NbWSe3Te [Pm], P substituting for Se (site 4 of 6), 16.7% P by LDA+SOC -> density of states within about 0.4 eV of the Fermi level 0.438 states/eV per atom
SrCu2Ge2 [I4/mmm], neutral Ge vacancy, 25-atom cell by DFT-PBEsol -> density of states within about 0.4 eV of the Fermi level 0.367 states/eV per atom
Mo1 Se3 Te1 W1 [P3m1] by DFT-HSE06 -> calculated widest gap near the Fermi level 1.116 eV, calculated gap between filled and empty levels 1.116 eV
delta-WN (112̄0) [P6̄m2], d_slab = 5.7 Å by DFT-PBE -> calculated band gap 0.00 eV
Ba3SrF4I4, sheet by DFT-r2SCAN (remark: doubtful) -> electron affinity 2.33 eV
chalcopyrite CuGaSe₂ (110), d_slab = 10.0 Å by HSEsol -> calculated smallest direct gap 1.875 eV [experiment: bulk CuGaSe2 (I-42d): band gap = 1.68 eV (bulk)]
Hg2 Mg1 S2 Se1 (100) [I4̄m2], d_slab = 6.3 Å by DFT-PBEsol -> surface energy 0.37 J/m²
InAlGa2S6 [Cm], (010) surface, 5.5 Å film by HSE06@PBE -> electron affinity 3.98 eV
Li3 P1 S4 [I4̄2m], neutral P antisite on the S site, supercell size: 32 atoms by DFT-r2SCAN -> largest shift of a host atom 0.147 Å
O8 Si3 Sn1 [P2] by PBE+D3 (remark: doubtful: it includes the strain energy of another functional's geometry) -> formation energy -2.21 eV per atom
SnBiSbS4 [R3m], sheet, 2 layers by rev-vdW-DF2 (remark: doubtful: it includes the strain energy of another functional's geometry) -> cleavage energy 0.30 J/m²
S2 Sc1 Tl1 [P6₃/mmc], Cd-for-Sc substitution, 1-in-8 doping, with +1% equibiaxial strain parallel to (0001) by DFT-r2SCAN -> substitution energy 5.00 eV
Ge4 S1 Se4 Te3, two-dimensional crystal by DFT-PBE -> density of states within about 0.4 eV of the Fermi level 0.406 states/eV per atom
Al1 As4 Ga1 In2 [P4̄2m] by DFT-r2SCAN -> volume 25.5 Å³ per atom
Ge3 Si5 [R3m], neutral Si vacancy (site 5 of 5), Si-rich environment, 32 atoms per supercell by PET-OMat-S (machine-learned potential) -> formation energy 3.20 eV
Co1 S1 Sb1 (001) [P2₁3], d_slab = 11.7 Å by SevenNet-l3i5 (machine-learned potential) -> surface energy 0.58 J/m²